DFT results

Compound & Space group & Case & Method & Result \\
\hline
orthorhombic La2Sc3P4As & Imm2, no. 44 & +2.4% biaxial strain in the (010) plane, other dimensions held & CHGNet 0.3.0 (machine-learned potential) & E_strain 12.41 meV atom⁻¹; mean in-plane stress σ∥ (positive = tensile) 3.293 GPa \\
hexagonal Zn2NiSi & P63/mmc, no. 194 & - & MACE-MPA-0 (machine-learned potential) & bulk modulus B0 132 GPa \\
hexagonal Ti4ZnInO2 & P-6m2, no. 187 & - & DFT-HSE06 & volume per atom 13.5 A^3/atom \\
Cu3TaS2Te2 & Cmm2 & - & DFT-r2SCAN & volume per atom 23.5 A^3/atom \\